Relaxed structures from a DFT study of an O vacancy near the interface of amorphous La2O3 on amorphous HfO2

They can include metastable forms and reference structures, such as a clean host or a free molecule. Learned potentials proposed many of the starting structures, and made any amorphous part.

A reaction's end (H2Hf40La36O133, charge +2), relaxed in r2SCAN:
211
Lattice="11 0 0 0 11 0 0 0 24.8596" pbc="T T T"
La 1.97 9.27 0.034
O 4.439 6.2 0.294
Hf 9.643 7.168 0.285
O 8.26 2.226 0.352
La 1.138 4.825 0.43
O 0.546 7.508 0.782
La 7.619 10.586 0.892
O 0.714 10.893 0.879
La 4.462 1.969 1.117
La 7.552 4.431 1.384
O 8.844 8.549 1.427
O 0.312 2.99 1.547
O 9.571 5.599 1.578
O 5.91 8.63 1.551
O 2.887 8.641 2.028
O 6.076 0.601 2.318
O 4.376 3.731 2.549
La 4.058 6.016 2.774
O 1.579 5.649 2.91
La 0.835 0.784 2.981
O 6.455 5.869 3.011
O 3.305 0.869 3.169
La 0.861 7.903 3.211
La 4.584 9.805 3.21
O 9.513 0.171 3.397
La 7.769 7.809 3.41
O 8.145 3.521 3.469
La 10.601 4.212 3.589
La 7.639 1.27 4.024
O 9.84 7.748 4.411
O 1.073 2.603 4.533
O 1.149 9.955 4.45
La 3.545 2.772 4.593
O 6.709 9.501 4.605
La 6.579 4.618 5.025
O 4.194 5.078 5.019
O 3.962 8.233 4.984
O 5.88 2.376 5.457
La 9.955 10.029 5.647
O 10.101 4.323 5.843
O 7.377 6.634 5.808
O 8.693 0.95 6.202
La 2.715 10.372 6.228
O 0.793 7.505 6.506
La 5.785 8.272 6.512
La 2.8 6.362 6.57
La 9.675 6.489 6.596
O 2.878 1.817 6.75
La 0.51 2.572 6.873
O 5.112 10.422 7.21
O 0.651 10.73 7.172
La 6.727 1.094 7.378
O 9.176 8.779 7.613
O 1.737 4.46 7.722
O 3.188 8.504 7.846
O 4.506 5.519 8.057
La 3.907 3.269 8.395
La 0.701 8.746 8.519
O 6.467 2.966 8.724
O 9.628 5.989 8.947
O 5.995 7.98 9.167
O 0.478 2.262 9.317
O 7.451 0.114 9.525
La 4.413 9.851 9.451
La 7.674 4.85 9.59
La 8.14 8.817 9.662
O 4.338 1.202 9.847
La 0.6 4.868 9.913
O 1.779 6.968 10.018
O 2.126 10.201 9.983
La 4.091 6.489 10.063
La 9.706 0.934 10.18
O 10.299 9.576 10.388
O 2.827 3.805 10.486
O 9.012 3.302 10.559
La 2.076 1.318 10.751
La 6.29 1.902 10.999
O 5.774 4.261 11.114
O 3.944 8.517 11.62
La 1.313 8.771 11.743
O 7.891 5.822 11.811
O 8.338 1.157 12.152
O 0.046 1.373 12.246
O 10.783 7.06 12.347
O 7.678 9.488 12.314
O 0.913 4.632 12.448
H 3.761 1.583 12.47
O 4.286 5.829 12.462
H 5.947 10.321 12.712
Hf 6.302 5.15 12.841
La 9.554 3.264 12.853
La 3.052 3.848 12.853
O 5.792 0.199 13.116
La 8.664 7.611 13.09
O 2.04 10.787 13.125
O 7.067 3.235 13.28
Hf 4.163 7.64 13.389
O 2.155 7.529 13.648
Hf 8.111 10.929 13.623
O 6.191 7.185 13.662
Hf 0.707 6.16 13.846
Hf 3.792 0.258 14.063
Hf 0.41 0.62 14.147
O 9.876 9.897 14.116
O 4.336 9.371 14.487
O 9.582 1.544 14.567
O 1.391 2.306 14.597
O 5.28 4.479 14.58
O 10.56 4.544 14.731
O 7.879 5.828 14.83
O 4.363 1.972 14.874
O 2.361 5.051 14.896
Hf 6.323 2.638 15.05
O 10.279 7.237 15.019
O 7.612 8.985 15.396
O 7.346 0.815 15.473
O 4.432 7.05 15.527
Hf 6.55 7.12 15.748
O 2.654 10.888 15.854
Hf 1.102 3.713 15.982
O 8.039 3.402 16.075
Hf 9.665 8.909 16.06
O 10.971 0.093 16.198
Hf 4.099 4.939 16.159
Hf 9.362 5.427 16.159
O 5.045 0.02 16.435
Hf 3.912 9.059 16.468
Hf 9.259 1.48 16.673
O 2.92 3.399 16.798
O 5.418 3.07 16.905
O 0.378 5.668 16.878
O 8.634 7.201 17.017
Hf 6.772 10.291 16.993
Hf 3.765 1.54 17.2
O 10.644 2.924 17.153
O 5.921 5.601 17.239
O 2.17 8.38 17.213
O 5.753 8.471 17.215
O 8.768 10.483 17.343
Hf 1.401 10.377 17.544
O 3.324 6.06 17.658
O 10.789 8.981 17.719
Hf 7.074 3.724 17.933
O 1.839 1.408 18.019
O 7.814 1.84 18.146
O 8.744 4.904 18.077
O 3.452 10.344 18.236
Hf 1.4 6.599 18.308
O 6.212 10.352 18.943
O 10.046 1.081 19.036
O 1.418 4.5 18.98
Hf 4.81 6.259 19.004
O 4.581 1.706 19.122
Hf 0.558 2.641 19.179
Hf 8.861 6.55 19.209
O 8.436 8.533 19.175
Hf 9.807 10.043 19.303
O 0.882 10.377 19.547
O 10.837 6.981 19.625
O 6.819 6.515 19.662
O 4.425 4.543 19.837
O 7.018 3.427 19.898
Hf 4.435 10.804 19.94
O 2.705 6.642 20.084
O 4.75 7.984 20.053
Hf 6.655 8.659 20.125
O 9.928 3.303 20.299
Hf 8.415 1.872 20.352
O 1.696 2.617 20.844
Hf 5.218 2.846 20.822
Hf 2.408 4.686 20.837
O 8.445 10.78 20.752
O 3.114 9.669 21.115
O 10.313 9.144 21.201
O 9.046 5.888 21.26
O 5.717 9.985 21.38
O 0.615 5.229 21.463
Hf 1.192 9.981 21.457
O 4.098 1.08 21.637
O 6.674 1.672 21.646
Hf 3.588 7.676 21.836
O 7.547 7.978 21.766
Hf 10.805 7.052 21.921
O 3.69 3.512 22.061
Hf 10.105 4.061 22.269
O 6.078 4.265 22.267
O 9.068 2.214 22.382
O 1.515 8.156 22.409
Hf 7.321 5.967 22.454
Hf 8.543 9.605 22.516
O 2.965 5.872 22.576
O 1.082 0.447 22.708
O 5.354 6.725 22.664
Hf 2.44 2.054 22.87
Hf 5 10.761 23.108
O 9.68 8.123 23.327
O 0.633 3.154 23.361
O 8.371 4.423 23.388
Hf 7.25 2.591 23.47
Hf 4.473 4.797 23.623
O 10.597 5.791 23.625
O 4.112 8.869 23.617
O 6.705 9.473 23.8
O 9.082 10.775 23.94
O 3.368 0.619 24.116
O 6.062 1.005 24.22
O 7.409 6.66 24.409
O 3.057 3.464 24.458
La 10.466 1.486 24.599
Hf 5.689 7.795 24.621
O 5.857 3.658 24.711

A reaction's end (H2Hf40La36O133, charge +2), relaxed in r2SCAN:
211
Lattice="11 0 0 0 11 0 0 0 24.8596" pbc="T T T"
La 1.984 9.298 0.015
O 8.264 2.227 0.343
O 4.433 6.21 0.288
Hf 9.649 7.185 0.267
La 1.147 4.834 0.392
O 0.555 7.533 0.747
La 7.616 10.601 0.867
O 0.723 10.903 0.892
La 4.468 1.988 1.103
La 7.577 4.441 1.361
O 8.87 8.569 1.43
O 0.318 3.011 1.543
O 5.92 8.643 1.545
O 9.579 5.633 1.582
O 2.889 8.662 2.029
O 6.08 0.618 2.309
O 4.332 3.741 2.55
La 4.047 6.021 2.757
O 1.569 5.697 2.913
La 0.846 0.806 2.988
O 6.455 5.879 2.996
O 3.314 0.875 3.204
La 0.829 7.941 3.16
La 4.589 9.824 3.202
O 9.54 0.187 3.425
La 7.777 7.82 3.388
O 8.157 3.539 3.458
La 10.622 4.24 3.573
La 7.652 1.287 4.014
O 9.838 7.763 4.418
O 1.092 2.628 4.548
O 1.147 9.971 4.466
La 3.558 2.787 4.609
O 6.747 9.536 4.613
La 6.584 4.638 5.007
O 4.194 5.105 5.023
O 3.998 8.305 5.025
O 5.901 2.388 5.444
La 9.957 10.048 5.652
O 10.116 4.349 5.836
O 7.373 6.65 5.812
O 8.714 0.982 6.204
La 2.712 10.411 6.235
O 0.792 7.515 6.546
La 5.835 8.339 6.498
La 2.818 6.408 6.583
La 9.679 6.508 6.596
O 2.887 1.851 6.808
La 0.502 2.631 6.879
O 0.644 10.755 7.197
O 5.113 10.482 7.284
La 6.762 1.131 7.388
O 9.149 8.78 7.638
O 1.754 4.502 7.745
O 3.163 8.565 7.852
O 4.509 5.54 8.08
La 3.921 3.322 8.413
La 0.697 8.775 8.534
O 6.41 3.002 8.695
O 9.64 5.958 8.951
O 5.973 7.987 9.167
O 0.362 2.355 9.339
O 7.516 0.133 9.523
La 4.39 9.797 9.462
La 7.627 4.902 9.552
La 8.121 8.786 9.701
La 0.629 4.954 9.93
O 4.417 1.206 10.03
O 1.816 7 10.017
O 2.114 10.278 9.997
La 4.123 6.475 10.118
La 9.688 0.867 10.164
O 10.291 9.546 10.408
O 2.828 3.745 10.499
O 8.742 3.215 10.605
La 1.894 1.393 10.77
H 4.253 1.266 11.007
La 6.572 2.03 11.114
O 5.792 4.294 11.139
O 3.918 8.507 11.6
O 7.816 6.003 11.693
La 1.344 8.812 11.776
O 8.447 1.107 12.186
O 0.081 1.342 12.249
O 10.827 7.068 12.336
O 7.644 9.507 12.319
H 3.84 1.539 12.354
O 0.949 4.637 12.449
O 4.3 5.851 12.484
La 9.648 3.215 12.9
La 3.099 3.838 12.906
Hf 6.353 5.205 12.864
La 8.697 7.656 13.077
O 2.12 10.85 13.129
O 7.203 3.337 13.282
Hf 4.189 7.669 13.398
O 5.984 0.807 13.518
Hf 8.008 10.91 13.644
O 6.207 7.217 13.673
O 2.175 7.572 13.681
Hf 0.733 6.175 13.855
Hf 3.914 0.303 14.062
O 9.88 9.891 14.139
Hf 0.45 0.595 14.201
O 5.246 4.396 14.496
O 4.447 9.406 14.458
O 9.631 1.542 14.578
O 1.323 2.342 14.615
O 10.573 4.566 14.723
O 7.874 5.84 14.778
O 4.13 2.074 14.902
Hf 6.261 2.473 14.889
O 2.377 5.056 14.892
O 10.284 7.237 15.008
O 7.613 9.026 15.385
O 4.451 7.056 15.514
O 7.473 0.823 15.62
Hf 6.576 7.157 15.749
O 2.66 10.859 15.822
O 8.056 3.38 16.034
Hf 1.104 3.747 16.015
Hf 4.135 4.909 16.135
Hf 9.333 5.407 16.13
Hf 9.675 8.916 16.053
O 10.982 0.07 16.216
O 5.074 0.089 16.349
Hf 3.931 9.079 16.434
Hf 9.275 1.466 16.674
O 5.428 3.006 16.813
O 2.911 3.446 16.861
O 0.36 5.681 16.873
O 8.594 7.193 16.981
Hf 6.793 10.339 17.005
Hf 3.749 1.564 17.162
O 10.65 2.941 17.166
O 5.921 5.58 17.207
O 2.21 8.377 17.203
O 5.758 8.504 17.205
O 8.794 10.444 17.383
Hf 1.426 10.358 17.539
O 3.324 6.045 17.633
O 10.822 8.943 17.709
Hf 7.071 3.671 17.838
O 1.835 1.4 18.003
O 8.722 4.895 18.046
O 7.832 1.811 18.159
O 3.491 10.358 18.197
Hf 1.401 6.612 18.292
O 6.213 10.375 18.942
O 10.067 1.075 19.048
O 1.407 4.511 18.978
Hf 4.809 6.26 18.973
O 4.579 1.725 19.104
Hf 0.557 2.641 19.169
Hf 8.852 6.526 19.191
O 8.451 8.515 19.178
Hf 9.821 10.03 19.291
O 0.9 10.36 19.533
O 6.816 6.528 19.637
O 10.83 6.972 19.623
O 7.004 3.43 19.841
O 4.417 4.562 19.831
Hf 4.439 10.823 19.924
O 4.753 7.978 20.042
O 2.695 6.655 20.07
Hf 6.659 8.661 20.105
Hf 8.411 1.881 20.32
O 9.925 3.309 20.291
O 8.448 10.779 20.734
O 1.7 2.622 20.839
Hf 5.23 2.863 20.788
Hf 2.409 4.692 20.819
O 3.12 9.676 21.097
O 10.322 9.151 21.198
O 9.04 5.885 21.253
Hf 1.199 9.986 21.449
O 5.716 9.992 21.365
O 0.617 5.23 21.463
O 4.102 1.089 21.628
O 6.681 1.689 21.626
Hf 3.591 7.682 21.816
O 7.534 7.985 21.758
Hf 10.809 7.055 21.897
O 3.702 3.523 22.047
Hf 10.103 4.064 22.26
O 6.095 4.274 22.258
O 9.07 2.222 22.381
O 1.519 8.164 22.399
Hf 7.329 5.98 22.455
Hf 8.544 9.611 22.494
O 2.969 5.881 22.564
O 1.096 0.448 22.71
O 5.358 6.728 22.666
Hf 2.451 2.064 22.853
Hf 5.004 10.77 23.091
O 9.662 8.11 23.3
O 0.636 3.159 23.356
O 8.377 4.434 23.398
Hf 7.255 2.603 23.45
Hf 4.481 4.809 23.601
O 10.601 5.795 23.621
O 4.116 8.879 23.605
O 6.705 9.483 23.792
O 9.099 10.764 23.93
O 3.378 0.629 24.115
O 6.068 1.018 24.203
O 3.063 3.472 24.445
O 7.412 6.673 24.415
La 10.471 1.489 24.588
Hf 5.686 7.804 24.614
O 5.859 3.672 24.709

A reaction's end (H2Hf40La36O133, charge +2), relaxed in r2SCAN:
211
Lattice="11 0 0 0 11 0 0 0 24.8596" pbc="T T T"
La 2.011 9.162 0.093
La 1.213 4.679 0.325
O 4.426 6.162 0.271
Hf 9.699 7.109 0.333
O 8.297 2.166 0.359
O 0.617 7.359 0.834
La 7.625 10.529 0.911
O 0.747 10.812 0.891
La 4.387 1.946 1.102
La 7.614 4.371 1.442
O 0.343 2.992 1.516
O 8.901 8.495 1.459
O 5.931 8.579 1.567
O 9.575 5.59 1.674
O 2.923 8.533 2.072
O 6.032 0.598 2.258
O 3.727 3.797 2.367
La 4.037 6.004 2.817
La 0.784 0.8 2.979
O 6.395 5.729 3.044
O 3.272 0.835 3.153
La 4.577 9.792 3.232
La 0.79 7.981 3.295
O 9.506 0.135 3.393
La 7.715 7.725 3.431
O 8.188 3.501 3.528
La 10.628 4.279 3.691
O 1.594 5.899 3.773
La 7.605 1.258 3.976
La 3.48 2.777 4.549
O 9.755 7.827 4.485
O 6.62 9.423 4.537
O 1.113 10.016 4.496
O 0.998 2.586 4.577
O 4.288 4.965 5.021
O 3.874 8.27 5.058
La 6.61 4.543 5.233
O 5.808 2.277 5.263
La 9.901 10.08 5.677
O 7.334 6.67 5.841
O 10.047 4.378 5.887
O 8.53 0.939 6.172
La 2.679 10.478 6.243
La 2.616 6.406 6.301
La 9.624 6.565 6.642
O 0.697 7.662 6.572
La 5.696 8.264 6.56
O 2.856 1.958 6.794
La 0.495 2.644 6.935
O 5.102 10.507 7.19
O 0.584 10.909 7.205
La 6.631 1.244 7.373
O 1.682 4.581 7.697
O 9.142 8.843 7.673
O 4.345 5.87 7.884
O 3.075 8.774 7.907
O 6.412 3.508 8.002
La 3.929 3.517 8.289
La 0.665 8.898 8.549
O 9.6 5.94 8.979
O 5.911 8.134 9.145
O 0.414 2.457 9.426
La 4.37 10.057 9.429
La 7.643 4.817 9.537
O 7.416 0.247 9.563
La 8.048 8.948 9.675
O 4.423 1.428 9.763
La 0.647 5.05 9.903
La 4.029 6.709 9.938
O 1.741 7.167 10.039
O 2.059 10.431 10.059
La 9.726 0.948 10.232
O 2.885 4.077 10.398
O 8.585 3.037 10.547
O 10.238 9.573 10.479
La 2.107 1.532 10.739
O 5.829 4.18 11.138
La 6.37 1.871 11.213
O 3.92 8.666 11.617
O 8.02 5.722 11.847
La 1.341 8.879 11.783
O 8.441 1.038 12.303
O 0.091 1.464 12.264
O 4.407 5.94 12.344
O 10.87 7.078 12.338
O 7.534 9.391 12.257
H 3.868 1.643 12.438
O 0.965 4.657 12.447
La 3.171 4.022 12.735
Hf 6.378 5.148 12.85
La 9.563 3.284 12.889
La 8.744 7.583 13.012
O 2.09 10.901 13.184
O 7.178 3.263 13.33
Hf 4.253 7.714 13.332
O 5.946 0.752 13.532
O 6.262 7.182 13.642
O 2.25 7.537 13.638
Hf 7.867 10.753 13.607
Hf 0.777 6.175 13.852
Hf 3.897 0.273 14.037
Hf 0.318 0.595 14.118
O 9.867 9.972 14.072
O 5.217 4.354 14.448
O 4.521 9.414 14.467
O 9.83 1.792 14.693
O 1.452 2.325 14.79
O 10.638 4.571 14.776
O 7.891 5.803 14.778
H 2.427 2.205 14.879
Hf 6.279 2.418 14.932
O 2.403 5.059 14.908
O 4.073 2.009 14.965
O 10.312 7.269 14.972
O 7.66 9.029 15.336
O 4.503 7.063 15.492
O 7.577 0.794 15.567
Hf 6.616 7.162 15.722
O 2.752 10.806 15.871
O 8.052 3.367 16.048
Hf 9.724 8.933 16.034
Hf 4.168 4.911 16.106
Hf 9.327 5.413 16.121
Hf 1.129 3.919 16.221
O 0.008 10.973 16.174
O 5.169 0.128 16.401
Hf 3.992 9.081 16.438
Hf 9.327 1.46 16.69
O 5.457 2.995 16.81
O 2.968 3.432 16.868
O 0.364 5.754 16.908
O 8.616 7.199 16.955
Hf 6.854 10.34 17.043
Hf 3.792 1.533 17.206
O 10.678 2.936 17.209
O 5.948 5.57 17.185
O 2.272 8.37 17.222
O 5.827 8.512 17.19
O 8.85 10.407 17.394
Hf 1.462 10.335 17.535
O 3.333 6.035 17.614
O 10.874 8.873 17.704
Hf 7.093 3.654 17.851
O 1.86 1.359 18.013
O 8.749 4.882 18.039
O 7.839 1.768 18.144
O 3.541 10.338 18.223
Hf 1.437 6.705 18.316
O 1.425 4.45 18.909
Hf 4.835 6.235 18.949
O 10.096 1.02 19.034
O 6.266 10.339 18.974
O 4.629 1.696 19.126
Hf 0.571 2.586 19.186
Hf 8.886 6.486 19.218
O 8.488 8.472 19.191
Hf 9.861 9.972 19.311
O 0.936 10.287 19.542
O 6.846 6.497 19.609
O 10.862 6.955 19.655
O 4.465 4.535 19.802
O 7.056 3.398 19.853
O 2.705 6.631 20.049
Hf 4.485 10.787 19.951
O 4.786 7.933 20.05
Hf 6.695 8.612 20.124
Hf 8.433 1.825 20.345
O 9.944 3.252 20.298
O 1.733 2.587 20.829
Hf 5.28 2.838 20.797
Hf 2.437 4.655 20.779
O 8.496 10.723 20.756
O 3.16 9.635 21.116
O 10.355 9.097 21.233
O 9.07 5.833 21.264
O 0.648 5.17 21.45
O 5.75 9.936 21.39
Hf 1.236 9.927 21.468
O 4.142 1.049 21.642
O 6.717 1.649 21.628
Hf 3.637 7.639 21.838
O 7.576 7.925 21.768
Hf 10.847 6.998 21.931
O 3.732 3.496 22.001
Hf 10.125 4.009 22.266
O 6.132 4.225 22.285
O 9.094 2.165 22.392
O 1.557 8.106 22.42
O 3.007 5.83 22.533
Hf 7.37 5.931 22.499
Hf 8.581 9.543 22.528
O 1.107 0.422 22.678
O 5.398 6.675 22.672
Hf 2.497 2.005 22.814
Hf 5.026 10.706 23.119
O 9.705 8.046 23.349
O 0.657 3.105 23.355
O 8.415 4.377 23.414
Hf 7.277 2.547 23.492
Hf 4.517 4.761 23.6
O 10.643 5.722 23.629
O 4.134 8.812 23.623
O 6.723 9.419 23.815
O 9.104 10.707 23.961
O 3.389 0.57 24.113
O 6.084 0.97 24.201
O 3.09 3.383 24.358
O 7.436 6.61 24.447
La 10.501 1.407 24.578
Hf 5.707 7.738 24.646
O 5.87 3.626 24.753

A reaction's end (H2Hf40La36O133, charge +2), relaxed in r2SCAN:
211
Lattice="11 0 0 0 11 0 0 0 24.8596" pbc="T T T"
La 2.002 9.16 0.085
La 1.222 4.675 0.302
O 4.436 6.155 0.285
Hf 9.677 7.106 0.331
O 8.29 2.158 0.364
O 0.604 7.349 0.826
La 7.613 10.535 0.907
O 0.712 10.786 0.906
La 4.375 1.938 1.077
O 0.32 3.006 1.512
La 7.597 4.359 1.452
O 8.909 8.502 1.476
O 5.922 8.576 1.572
O 9.53 5.617 1.713
O 2.904 8.518 2.079
O 6.013 0.601 2.263
O 3.669 3.817 2.345
La 4.014 6.01 2.798
La 0.734 0.799 2.98
O 3.235 0.825 3.119
O 6.355 5.725 3.052
La 0.716 8.012 3.246
La 4.554 9.795 3.224
O 9.477 0.12 3.443
La 7.688 7.72 3.429
O 8.164 3.487 3.54
La 10.601 4.3 3.676
O 1.564 5.96 3.795
La 7.567 1.244 4.001
La 3.44 2.771 4.493
O 9.72 7.831 4.502
O 6.597 9.433 4.546
O 1.074 10.023 4.51
O 0.954 2.594 4.566
O 4.23 4.928 5.07
O 3.856 8.318 5.093
O 5.759 2.256 5.271
La 6.583 4.538 5.261
La 9.866 10.068 5.71
O 7.298 6.684 5.844
O 10.025 4.393 5.879
O 8.494 0.945 6.22
La 2.563 6.498 6.235
La 2.639 10.513 6.247
O 0.64 7.71 6.596
La 5.694 8.298 6.576
La 9.586 6.569 6.656
O 2.795 1.987 6.752
La 0.438 2.664 6.916
O 5.065 10.569 7.244
O 0.536 10.924 7.236
La 6.604 1.301 7.406
O 1.67 4.61 7.674
O 9.068 8.817 7.731
O 6.415 3.64 7.838
O 4.296 5.999 7.824
O 3.038 8.852 7.926
La 3.871 3.671 8.035
La 0.652 8.9 8.578
O 9.639 5.863 8.974
O 5.848 8.185 9.16
O 0.345 2.471 9.426
La 4.339 10.055 9.435
La 7.648 4.785 9.53
O 7.378 0.217 9.59
O 4.519 1.608 9.674
La 8.015 8.901 9.758
La 0.662 5.043 9.91
La 4.048 6.694 9.968
O 1.767 7.144 10.036
H 4.264 2.434 10.147
O 2.066 10.456 10.077
La 9.696 0.894 10.163
O 2.976 3.84 10.35
O 8.576 3.011 10.543
O 10.231 9.554 10.474
La 1.957 1.544 10.811
O 5.85 4.098 11.167
La 6.503 1.824 11.35
O 3.924 8.606 11.585
O 7.871 5.92 11.697
La 1.339 8.874 11.807
O 8.505 1.024 12.253
O 0.108 1.337 12.253
O 10.868 7.026 12.316
H 3.935 1.553 12.366
O 1.038 4.601 12.403
O 4.409 5.892 12.35
O 7.635 9.464 12.367
La 3.223 3.918 12.818
Hf 6.401 5.152 12.829
La 9.667 3.159 12.905
La 8.745 7.605 13.059
O 2.151 10.848 13.165
O 7.26 3.288 13.333
Hf 4.254 7.686 13.337
O 6.039 0.768 13.571
O 2.243 7.522 13.623
O 6.257 7.179 13.655
Hf 8.072 10.831 13.717
Hf 0.789 6.141 13.821
Hf 3.942 0.301 14.074
O 9.936 9.85 14.144
Hf 0.488 0.581 14.217
O 4.486 9.398 14.448
O 5.272 4.378 14.468
O 9.684 1.533 14.615
O 1.385 2.304 14.617
O 10.618 4.533 14.693
O 7.926 5.809 14.776
Hf 6.322 2.443 14.945
O 2.434 5.021 14.862
O 4.197 2.041 14.956
O 10.344 7.203 14.99
O 7.67 8.993 15.385
O 4.492 7.036 15.48
O 7.53 0.782 15.657
Hf 6.61 7.119 15.727
O 2.722 10.841 15.851
Hf 1.158 3.718 15.989
O 8.094 3.348 16.06
Hf 4.174 4.883 16.122
Hf 9.388 5.376 16.125
Hf 9.732 8.859 16.068
O 0.035 0.022 16.227
O 5.131 0.05 16.392
Hf 3.977 9.047 16.424
Hf 9.328 1.425 16.716
O 5.474 2.999 16.84
O 2.949 3.42 16.863
O 0.412 5.648 16.859
O 8.664 7.161 16.981
Hf 6.841 10.285 17.032
Hf 3.793 1.533 17.171
O 10.711 2.911 17.159
O 5.966 5.56 17.189
O 2.251 8.344 17.181
O 5.802 8.459 17.197
O 8.845 10.392 17.402
O 3.365 6.021 17.62
Hf 1.476 10.315 17.558
O 10.874 8.889 17.727
Hf 7.12 3.655 17.866
O 1.889 1.356 18.024
O 8.782 4.864 18.048
O 7.872 1.785 18.185
O 3.534 10.294 18.222
Hf 1.439 6.578 18.29
O 10.115 1.029 19.02
O 1.442 4.482 18.98
Hf 4.85 6.231 18.965
O 6.266 10.316 18.967
O 4.634 1.672 19.116
Hf 0.598 2.606 19.157
Hf 8.902 6.483 19.208
O 8.495 8.47 19.197
Hf 9.864 9.983 19.308
O 6.858 6.487 19.626
O 10.875 6.919 19.637
O 0.94 10.302 19.557
O 4.475 4.527 19.814
O 7.06 3.409 19.866
Hf 4.485 10.769 19.937
O 2.738 6.615 20.07
O 4.798 7.934 20.061
Hf 6.704 8.605 20.132
Hf 8.447 1.832 20.34
O 9.966 3.25 20.301
O 1.742 2.579 20.825
Hf 5.279 2.822 20.785
Hf 2.449 4.655 20.811
O 8.512 10.734 20.762
O 3.167 9.627 21.132
O 10.358 9.08 21.225
O 9.076 5.83 21.271
O 5.764 9.941 21.388
O 0.659 5.175 21.486
Hf 1.238 9.917 21.47
O 4.141 1.037 21.637
O 6.725 1.651 21.627
Hf 3.632 7.626 21.835
O 7.583 7.924 21.784
Hf 10.843 6.995 21.933
O 3.747 3.483 22.011
Hf 10.124 4.009 22.266
O 6.134 4.215 22.297
O 9.1 2.167 22.403
O 1.558 8.096 22.423
Hf 7.371 5.923 22.495
Hf 8.589 9.545 22.525
O 3.005 5.824 22.573
O 1.102 0.408 22.688
O 5.399 6.666 22.678
Hf 2.495 1.992 22.801
Hf 5.023 10.695 23.112
O 0.66 3.099 23.352
O 8.41 4.373 23.419
O 9.72 8.062 23.36
Hf 7.275 2.545 23.486
Hf 4.524 4.754 23.603
O 10.623 5.72 23.644
O 4.134 8.805 23.632
O 6.72 9.417 23.822
O 9.09 10.713 23.963
O 3.382 0.558 24.114
O 6.072 0.968 24.198
O 3.088 3.368 24.354
O 7.443 6.612 24.447
La 10.495 1.407 24.568
Hf 5.707 7.735 24.644
O 5.865 3.616 24.768
